Computed values

1. gas-phase dissociative ionization e⁻ + SiCl2(NCMe) → SiCl2 + MeCN⁺ + 2 e⁻, NCMe: acetonitrile: PBE0-D3(BJ)//ωB97X-D3(BJ) (remark: not checked against measurements) reaction threshold energy from thermochemistry at 0 K 12.30 eV
2. ZrCl4 adsorbed on Ge(100)-(2×1), with one OH and one H on each dimer, and every OH on the same side of the row, coverage 0.78 per nm², intact: RPBE-D3//r2SCAN+rVV10 (remark: not checked against measurements; at best metastable, as a reacted form is lower in r2SCAN+rVV10) adsorbate binding energy E_b (more negative = stronger binding) -1.21 eV
3. gaseous imidazole, C atom (bonded to H, C and N; the lower in binding energy of 2 such), isolated molecule: PBEsol ΔSCF on r2SCAN+rVV10 geometries C 1s CEBE (vs. vacuum, calibrated to one measured line) 290.93 eV, C 1s binding energy shift relative to C bonded to 4 H in gas-phase CH₄ 0.09 eV
4. rearranged form of amorphous InGaZnO4 with OH, after replacing 3.4 OH per nm² by Cl, removal of one surface atom as ZnCl2(g), 1.16 nm² cell: HSE06//r2SCAN+rVV10 (remark: not checked against measurements; a rebuilt layer, which a real surface needn't reach; an upper bound; one patch of a glass that a learned potential made) E_rem, lowest value among the sites found, any ligands sourced from the surface 3.31 eV
5. amorphous HfO₂ with 6.7 OH per 100 Å² of surface, reaction Hf(NEtMe)4 → HfC12H32N4(H)* (in which the surface's O-H bond parts, with what it took from the surface in brackets; Hf(NEtMe)4 = tetrakis(ethylmethylamido)hafnium) at a full inhibitor layer of butanethiol (bound by BuSH + OH* → C4H9S* + H2O; 3.3 per nm²), 1.19 nm² cell: r2SCAN+rVV10 (remark: not checked against measurements; one patch of a glass that a learned potential made) reaction energy from the separated reactants to the adsorbed products -1.50 eV
6. gaseous Re(OH)4, name: tetrahydroxorhenium: r2SCAN-D4//ωB97X-D3(BJ) (remark: not checked against measurements; a ground state's spin is unsure) EA_ad 1.44 eV, anion vertical detachment energy 1.85 eV
7. Rh(111) with adsorbed AlH₃Cl: rev-vdW-DF2 closest Al(ads)–Rh(surf) contact 2.45 Å, closest H(ads)–Rh(surf) contact 1.61 Å, length of the Al–Cl bond in the adsorbed state 2.10 Å, d_max(Al-H) within the adsorbate 2.01 Å
8. atomic N on the Ir(111) surface, 1.7 N atoms/nm², most stable site: RPBE on rescaled rev-vdW-DF2 geometries (remark: the same calculation in rev-vdW-DF2 missed its lab check on pure metals) E_ad of N with μ_N = E(NH₃) − (3/2) E(H₂) (gas-phase molecules, negative if exothermic) 0.90 eV
9. CuAu-ordered GaAlAs₂ (P-4m2), Cu(Al), an ordered alloy: DD-RSH-CAM (remark: a further charge may be stable; this method missed its lab check) maximum stable charge state, q_max 0.00 e, minimum stable charge state -2 e
10. an isolated pair of neutral Nb and Cd atoms, lowest electronic state found, positive if the Cd end is positive: scalar-relativistic r2SCAN dipole moment function μ(R) at R = 2.2 Å -0.47 D, dipole moment function μ(R) at R = 2.4 Å 0.16 D, dipole moment function μ(R) at R = 2.6 Å 0.48 D, dipole moment function μ(R) at R = 2.8 Å -0.82 D
11. gas-phase abstraction Co(tmeda)Cl2 + H → Co(CH3N(CH2)CH2CH2N(CH3)CH3)Cl2 + H2, tmeda: tetramethylethylenediamine: ωB97M-V//ωB97X-D3(BJ) (remark: this method missed its lab check on activation energies; spin-contaminated) enthalpy barrier at 298 K with respect to the free reactants on the triplet potential energy surface 68.3 kJ mol⁻¹
12. O-doped wurtzite AlN with O on 12.5% of anion sites and charge-compensating vacancies on 4.17% of cation sites, stress-free, Al46N42O6 cell: HSE06 hybrid DFT longitudinal wave velocity along the c axis at constant electric displacement 10.71 km/s